Computed values

formula  symmetry  functional  remark  net magnetic moment μ [μ_B/atom]
MgZn2Sb2  P-3m1  DFT (r2SCAN)  -  0.00
Cs8KYZr3Sb4As4  C2  DFT (r2SCAN)  -  0.00
Ba2ZnBi2  Ibam  r2SCAN+rVV10  -  0.00
TmGaF6  Fm-3m  DFT (r2SCAN)  4f moments left out  0.00